According to rev-vdW-DF2, SiH2I on Si-terminated CoSi2(111) with a preadsorbed CH2CHCH2 density of 6.3 × 10¹⁴ cm⁻² (in-plane cell area 1.12 nm²) (remark: this method missed its lab check on clean surfaces; the surface itself rearranges; the layer rearranges into a higher form than its reference, and a lower one may exist; the search may have missed a lower arrangement of the layer) has an E_form (ref. SiH4(g), HI(g), H2(g)) of 0.22 eV and a ΔE_ads relative to the clean surface (positive = weaker adsorption) of 2.02 eV.

At the r2SCAN meta-GGA level, a complex of a native N interstitial and B at the Ga position in GaN (charge +1, Cs symmetry, local vibrational mode: the 3rd highest of 8) shows a fractional contribution of the defect's boron atom to the kinetic energy of the mode of 0.52, a modal KE fraction (N neighbour, 1.61 Å from defect B) of 0.09, a modal KE fraction (N neighbour, 1.60 Å from defect B) of 0.09, a modal KE fraction (N neighbour, 1.65 Å from defect B) of 0.07 and a vibration angle of the defect's B atom with respect to the c-axis of 90 °.

According to DFT-LDA, wurtzite AlN with Ca on 16.7% of the cation sites and Ge on 16.7% of the cation sites (stress-free, one quasi-random Al32Ca8Ge8N48 cell, uniform polarization reversal through the layered hexagonal structure) (remark: not checked against measurements) has a ferroelectric switching barrier of 247.3 meV per formula unit, an energy difference between the reversed and initial states at fixed dopant positions of -10.6 meV per formula unit and a Ps = ΔP/2 along the c axis of 127.2 μC cm⁻².

At the ωB97M-V/SMD//B3LYP-D4 level, the aqueous cleavage of the Si-H bond of Si(OH)3-H by acid hydrolysis with H3O⁺ (3 further explicit waters, etchant at 1 mol/L, associative path) (remark: this method missed its lab check; the change with temperature is unreliable; probably too high, as the hydronium must stay beside the bond) shows an activation free energy at 80 °C (largest rise from the reactants or any earlier minimum) of 131.5 kJ/mol, a common logarithm of the transition-state theory (TST) rate per bond per second in 1 molar etchant at 80 °C of -6.6, an activation free energy at 160 °C (largest rise from the reactants or any earlier minimum) of 146.8 kJ/mol and a common logarithm of the transition-state theory (TST) rate per bond per second in 1 molar etchant at 160 °C of -4.7.

At the PBEsol on HSE06 geometries level, Rh at the Hf position in baddeleyite-type HfO2 (charge -2, spin 1/2, about C1 symmetry, nucleus: O with 2 Hf at 1.99 to 2.09 Å and 1 Rh at 2.02 Å, 2.02 Å from the atom with the most spin) shows an isotropic hyperfine interaction with the oxygen-17 nucleus of -3.32 MHz, an anisotropic ¹⁷O hyperfine coupling constant b (A∥ = a + 2b) of -0.78 MHz, a ¹⁷O quadrupolar coupling constant CQ of -3.56 MHz and an atomic spin population (Voronoi partitioning) of 0.001 electrons.

According to r²SCAN-D4/SMD//B3LYP-D4, the aqueous cleavage of the Si-H bond of Si-H on the dimer of a nine-atom cage cut from Si(100) and capped with H (a cluster model of silicon) by F⁻ with NH4⁺ (3 further explicit waters, etchant at 1 mol/L, its parts already together, associative path) (remark: this method missed its lab check) has a complexation free energy at 25 °C (reactant complex minus separated reactants) of 28.1 kJ/mol, a first transition-state free energy referenced to the reactants at infinite separation (silicon–fluorine bond formation, 25 °C) of 72.0 kJ/mol, a ΔGIM relative to the sum of the isolated reactants (adduct intermediate, T = 25 °C) of 61.6 kJ/mol, a G_rel of the second TS (Si–H bond rupture with H transfer, 25 °C, zero at the isolated reactants) of 111.5 kJ/mol and a Gibbs free energy of the product complex relative to the separated reactants at 25 °C of -7.7 kJ/mol.

At the rev-vdW-DF2 level, the step CH3OH* + F* → CH3O* + HF* on Mo(321) with a preadsorbed F coverage of 10.8 nm⁻² (in-plane cell area 1.11 nm²) (remark: this method missed its lab check on clean surfaces' barriers; it binds differently on the clean surface) shows an ETS(covered) − ETS(clean), both relative to the gas phase of 1.17 eV.

According to HSE06 on r²SCAN geometries, an O atom (bonded to 3 In; 3.39 Å from the defect) at an O vacancy (charge +2; the missing O was bonded to 1 In and 2 Zn; nearest metals Zn at 2.0 Å, Zn at 2.1 Å, In at 2.3 Å, Zn at 3.2 Å and In at 3.6 Å) in amorphous ternary oxide containing indium and zinc in a mole ratio of 5 to 1 (remark: such values missed their lab check; a learned potential made the glass) has a ¹⁷O quadrupole coupling C_Q (eQV_zz/h) of 4.97 MHz.

At the r²SCAN+rVV10 level, a short-circuited Ru(0001)/wurtzite AlN(0001)/Ru(0001) capacitor (8 cation planes thick, hcp Ru strained to fit the film, abrupt single-domain model, with 1 N added for each outermost cation at its top interface, polarized away from the top interface, at the interface that the polarization points away from) (remark: not checked against measurements) shows an areal density of N-N bonds of 8.0 per nm², a shortest length of N-N bonds of 1.42 Å and a mean length of N-N bonds of 1.42 Å.

According to r2SCAN meta-GGA, (111) cleavage through a layer of interstitial B in Ir (Fm-3m, cubic) (3.91 B atoms/nm² (1 per 4 primitive surface cells), charge-neutral supercell, cleaved between atomic layers 2.22 Å apart) has a normal traction Tn at rigid opening δ = 0.25 Å of 30.4 GPa, a normal traction Tn at rigid opening δ = 0.45 Å of 35.8 GPa, a normal traction Tn at rigid opening δ = 0.65 Å of 33.7 GPa, a normal traction Tn at rigid opening δ = 0.9 Å of 27.1 GPa, a normal traction Tn at rigid opening δ = 1.4 Å of 13.9 GPa and a normal traction Tn at rigid opening δ = 2.2 Å of 3.98 GPa.

At the G0W0@ωB97X-D3(BJ)//ωB97X-D3(BJ) level, gaseous Ge(allyl)Cl3 (name: (allyl)trichlorogermane) shows an ionization energy of occupied level 7, counted from the highest, degenerate levels grouped of 14.1 eV, an ionization energy of occupied level 8, counted from the highest, degenerate levels grouped of 14.7 eV, an ionization energy of occupied level 9, counted from the highest, degenerate levels grouped of 15.6 eV, an ionization energy of occupied level 10, counted from the highest, degenerate levels grouped of 16.8 eV, an ionization energy of occupied level 11, counted from the highest, degenerate levels grouped of 17.9 eV and an ionization energy of occupied level 12, counted from the highest, degenerate levels grouped of 19.3 eV.

At the rev-vdW-DF2 level, the band of the Si-O stretch of O bonded to Ru and Si (mixed with the bend of CH bonded to two C and Ru; C-C stretch of CH bonded to two C and Ru; 2 modes per cell) at the reacting site before the step O-Ru(C5H5)* + H2O → O-Ru(OH)* + CpH (earlier: RuCp2 binds at O-H and loses Cp as CpH) on α-cristobalite SiO2(101) with 4.9 single silanols per nm² (1.6 nm² cell) shows a d_avg of the bonds involved in the stretching mode of 1.605 Å.

At the r²SCAN+rVV10 level, a wurtzite Al0.86B0.14N(0001) capacitor with Mo-terminated MoN(0001) electrodes under short-circuit boundary conditions (8 cation monolayers, ordered supercell with zigzag chains of the less abundant cation, NiAs-type MoN strained to match the film in-plane, single-domain) (remark: the same calculation in HSE06 missed its lab check; the electrode is strained by up to 6.4%; an interface reacted) shows an n-type Schottky barrier with polarisation pointing away from the interface of 2.37 eV, an electron barrier height for polarization directed toward the interface of 2.55 eV, a hole injection barrier at the electrode from which the polarization points away of 2.74 eV and a Φp (P pointing toward the interface) of 2.55 eV.

According to r²SCAN with HSE06 band edges, Co at the Ti position in anatase (TiO2) (remark: a further charge may be stable; this method missed its lab check) has a most positive thermodynamically stable charge state of 4 e and a minimum stable charge state of -2 e.

At the r²SCAN+rVV10 level, one N2 molecule on free-standing monolayer h-BN with a 13-atom hole (the three rings about one B) whose 9 rim atoms each carry one H (remark: r2SCAN+rVV10 missed its lab check on the few such cases measured) shows an E_ads (physisorption, negative = bound) of -0.133 eV.

According to ωB97M-V/C-PCM//B3LYP-D4, the cleavage of the Al–O bond by aqueous HF2⁻ in the AlCl2(H2O)-OAl(OH)2(H2O) cluster model of Al2O3 (microsolvated by 3 extra waters, 1 mol/L etchant, metal binds the entering ligand first) (remark: this method missed its lab check; includes the metal's uptake of water; the metal may hold too few waters; forms with a further bridge, which can be much lower, were left out) has a Gibbs free energy of the product complex relative to the separated reactants at 25 °C of -101.3 kJ/mol.

At the LAK on r²SCAN geometries level, an O atom (bonded to 3 Ga and 1 Zn; 3.39 Å from the defect) at an O vacancy (charge 0; the missing O was bonded to 3 Ga; nearest metals Ga at 1.6 Å, Ga at 1.7 Å, Ga at 2.1 Å, Zn at 2.8 Å and Ga at 3.0 Å) in amorphous ternary oxide containing gallium and zinc in a mole ratio of 5 to 1 (remark: such values missed their lab check; a learned potential made the glass) shows a ¹⁷O quadrupole coupling C_Q (eQV_zz/h) of 2.71 MHz.

According to HSE06 ΔSCF on r²SCAN+rVV10 geometries, a Ga atom (in C4H12GaN2; bonded to 2 N, and to 2 O of the surface) of the adsorbed product of the step O-H* + Ga(NMe2)3 → O-Ga(NMe2)2* + HNMe2 on hydroxyl-terminated wurtzite ZnO(0001) with bridging OH at a surface density of 5.6 nm⁻² (areal coverage of 0.92 per square nanometer) (remark: its lab check passed, but had no case like this; the slab has an unscreened polarization field; the slab's own field lowers the top's lines by roughly 0.2 eV against the substrate's; its calibration, in a metal, may not carry over; the product may have lower forms) has a Ga 2p3/2 BE (vs. E_vac of the adsorbate-free surface, one-point calibration to experiment) of 1119.64 eV.

At the r²SCAN+rVV10 level, ZrSSe (Se-Zr-S upward) on ZrSe2, AbC BaC stacked heterobilayer (stacking listed bottom to top, anions in uppercase, layers strained to a common in-plane lattice constant) (remark: not checked against measurements) shows a valence band maximum at the Γ point with respect to the top-surface vacuum level of -5.908 eV, a layer-resolved VBM weight (layer 1, numbered bottom to top) of 99 %, a layer-resolved VBM weight (layer 2, numbered bottom to top) of 1 %, a CB edge position (M point) vs. top vacuum level of -5.180 eV, a CBM weight on layer 1 from the bottom of 99 % and a CBM weight on layer 2 from the bottom of 1 %.

At the LAK on r²SCAN geometries level, Ti-doped InGaZnO4 (R3m, 4% of In sites, 4.9×10²⁰ cm⁻³) (ordered uncharged dopants in a crystal with separate gallium and zinc layers, r2SCAN-optimized lattice of the undoped material, spin-orbit effects ignored) (remark: not checked against measurements) shows an electron Fermi energy referenced to the conduction band edge of 0.700 eV.

According to HSE06 hybrid DFT, N on Si's site with added H near the interface of HfO2 on Si(001) (8.2 Å into the Si from interface 2, the lower (001) face of Si against HfO2) (remark: one site in one model; the passivant doesn't stay bonded at the defect; not checked against measurements) has a binding energy (positive = bound) relative to interstitial H located 7.9 Å into the Si, with the Fermi level at the Si valence band maximum of 1.09 eV, an energy released on capture of an interstitial H atom from 7.9 Å inside the Si with the Fermi level midway between the VBM and CBM of Si of 2.03 eV and a H binding energy referenced to an interstitial site 7.9 Å inside the Si (Fermi energy at the CBM of Si, positive if favorable) of 1.77 eV.

At the LAK on r²SCAN geometries level, an O atom (bonded to 2 In, 1 Ga and 1 Zn; 3.75 Å from the defect) at interstitial H (charge -1; as a hydroxyl; nearest metals In at 2.5 Å, In at 2.6 Å, Ga at 2.6 Å, In at 2.6 Å and In at 2.8 Å) in amorphous In-Ga-Zn oxide (In:Ga:Zn = 3:2:1) (remark: such values missed their lab check; a learned potential made the glass; it may ionize in a larger cell; metals trap two of the electrons, and in HSE06 such forms are almost never as stable as charge +1; the sign means little, as η is near 1) shows a ¹⁷O quadrupole coupling C_Q (eQV_zz/h) of -2.02 MHz.

At the r²SCAN+rVV10 level, the etch step (*NH)2(*O)SiF + HF(g) + NH3(g) → (*NH)2SiF2 + *OH + NH3(g) (HF breaking the Si-O back bond, with NH3 as the proton's relay) on amorphous Si2N2O with surface concentrations [NH2] = 1.7 nm⁻², [OH] = 3.4 nm⁻² and [NH] = 3.4 nm⁻² (Si site with initial bond lengths Si–F 1.59 Å, Si–O 1.64 Å, Si–N 1.69 and 1.71 Å, 1.64 Å bond cleaved, 1.18 nm² cell) (remark: not checked against measurements; a proton is already shared or passed in the adsorbed state; one patch of a glass that a learned potential made; one site of one small amorphous model; the surface is metastable, as it has a lower form) shows a combined adsorption energy E_ads of both molecules in the pre-reaction complex (negative if favourable) of -1.63 eV.

According to rev-vdW-DF2, SiH2I2 adsorbed on Si-terminated Mo3Si(110) precovered with 8.9 Cl per nm² (in-plane cell area 1.35 nm²) (remark: this method missed its lab check on clean surfaces; it may split as it lands; an adsorbed state may be short-lived; it binds differently on the clean surface) has a ΔE_ads relative to the clean surface (positive = weaker adsorption) of 1.47 eV.

At the HSE06 hybrid DFT level, Au at the Ti position in tetragonal SrTiO3 (I4/mcm, tetragonal) (charge -2, spin 1/2, about C1 symmetry, nucleus: Ti with 6 O at 1.84 to 2.09 Å, 3.92 Å from the atom with the most spin) (remark: this charge is never the stable one; some of the distortion may be the host's own) shows an atomic spin population (Voronoi partitioning) of 0.021 electrons, a PAW-sphere s spin population of the atom of 0.002 electrons, a p-orbital spin population in the atom's PAW sphere of 0.004 electrons and a d-projected spin magnetization within the atom's PAW sphere of 0.021 electrons.

According to HSE06 hybrid DFT, Ta at the Al position in ordered In0.25Al0.75As (P-43m, cubic) (ordered alloy) has a Ta–As nearest-neighbour bond length for charge -1 of 2.55 Å and an off-centre displacement of the Ta atom at charge -1 of 0.02 Å.

At the HSE06 on r²SCAN geometries level, a Zn atom (bonded to 4 O; 3.11 Å from the defect) at interstitial H (charge -1; as a hydroxyl; nearest metals Ga at 2.4 Å, In at 2.5 Å, In at 2.6 Å, Ga at 2.9 Å and In at 3.1 Å) in non-crystalline In–Ga–Zn oxide with [In]:[Ga]:[Zn] = 3:1:1 (remark: such values missed their lab check; a learned potential made the glass; it may ionize in a larger cell; metals trap two of the electrons, and in HSE06 such forms are almost never as stable as charge +1; includes a lasting rearrangement of the glass) shows a ⁶⁷Zn NQCC (C_Q) of 19.5 MHz.

According to rev-vdW-DF2, the band of the symmetric stretch of H bonded to B and Ge (one mode per cell) at the reacting site after the step B2H6(g) → BH3* + BH3(g) (at two bonded surface atoms (bare Ge and bare Ge)) on H-terminated Ge(110) (apart from the reaction site) (in-plane cell area of 1.4 nm²) (remark: not checked against measurements; the product may have lower forms) has an infrared band strength per cell for out-of-plane polarisation of 6.7 km/mol.

At the HISS level, Ge on Si's site near the interface of HfO2/SiO2 on Si(001) (1.2 Å into the amorphous SiO2 from interface 2, the first interface of SiO2 with HfO2, at a site bonded to 4 O, Fermi level at the VBM of Si, against Ge and Si) (remark: one site in one model; includes a wider rearrangement of the stack; not checked against measurements) shows a formation energy of the -1 charge state of 5.69 eV and a formation energy of the -2 charge state of 5.88 eV.

According to r²SCAN+rVV10, SiHMe3 adsorbed on bare bixbyite Y2O3(111) (coverage 0.52 per nm², reacted: split into SiC3H9 (on O) and H (on Y), 1 Si-H bond opened) (remark: not checked against measurements; other products may be lower) has a reactive adsorption energy E_ads vs. gas-phase adsorbate (more negative = stronger binding) of -2.10 eV.

According to DD-PBE0 on HSE06 geometries, a complex of Mg at the Si position and Hf at the Si position in β-Si3N4 (charge -1, spin 1/2, about Cs symmetry, nucleus: Mg with 4 N at 1.90 to 2.01 Å, part of the defect, 2.01 Å from the atom with the most spin) has an atomic spin population (Voronoi partitioning) of -0.002 electrons.

At the PBEsol on HSE06 geometries level, a complex of Te on a lattice site and Sn on a lattice site in Si (charge +1, spin 1/2, about C3v symmetry, nucleus: Si with 4 Si at 2.35 to 2.36 Å, 4.47 Å from the atom with the most spin, mean of 3 alike) (remark: probably depends on the cell's size; the isotropic part lacks core polarization) shows a ²⁹Si isotropic hyperfine coupling constant of -19.6 MHz and a ²⁹Si anisotropic hyperfine parameter b (with A∥ = a + 2b) of 0.07 MHz.